Task: estimate the r2SCAN result for Ca2MgAg (space group Amm2, No. 38).
Answer: L* (CIELAB colour) 91, colour parameter a* 0.00, CIELAB b* 3 and CIE 1976 a,b chroma 3

Q: What does r2SCAN give for Nb2AuSn (space group I4/mmm)?
A: The L* (CIELAB colour) is 77, the colour parameter a* is 0.00, the CIELAB b* is 0.00 and the CIE 1976 a,b chroma is 0.00.

Q: What does r²SCAN+rVV10 give for Ca4AuBiO (space group I4mm)?
A: The L* (CIELAB colour) is 60, the colour parameter a* is -1, the CIELAB b* is -14 and the CIE 1976 a,b chroma is 14.

Q: What does r2SCAN give for AuZn3Ga (space group P21, No. 4)?
A: The L* (CIELAB colour) is 89, the colour parameter a* is 0.00, the CIELAB b* is -1 and the CIE 1976 a,b chroma is 1.

Task: estimate the r2SCAN result for Pt4Cu3Al2 (space group P-3m1, No. 164).
Answer: L* (CIELAB colour) 81, colour parameter a* 2, CIELAB b* 7 and CIE 1976 a,b chroma 7

Q: What does r2SCAN give for SrRh3 (space group R-3m)?
A: The L* (CIELAB colour) is 86, the colour parameter a* is -2, the CIELAB b* is 5 and the CIE 1976 a,b chroma is 5.

Task: estimate the r2SCAN result for ScZrCoZn (space group F-43m, No. 216).
Answer: L* (CIELAB colour) 74, colour parameter a* 3, CIELAB b* 7 and CIE 1976 a,b chroma 7

Task: estimate the r2SCAN result for Ca2Ag2Sn (space group C2/c, No. 15).
Answer: L* (CIELAB colour) 82, colour parameter a* 0.00, CIELAB b* 2 and CIE 1976 a,b chroma 2

Task: estimate the r²SCAN+rVV10 result for As5Se8 (space group F-43m, No. 216).
Answer: L* (CIELAB colour) 71, colour parameter a* -2, CIELAB b* -8 and CIE 1976 a,b chroma 8

Task: estimate the r²SCAN+rVV10 result for In2Se3 (space group R-3c, No. 167).
Answer: L* (CIELAB colour) 67, colour parameter a* -3, CIELAB b* -5 and CIE 1976 a,b chroma 6

Q: What does r2SCAN give for CuSn4 (space group P4/mmm, No. 123)?
A: The L* (CIELAB colour) is 95, the colour parameter a* is -1, the CIELAB b* is 1 and the CIE 1976 a,b chroma is 1.

Task: estimate the r2SCAN result for ZrTiNi (space group Pnma, No. 62).
Answer: L* (CIELAB colour) 77, colour parameter a* 1, CIELAB b* -1 and CIE 1976 a,b chroma 2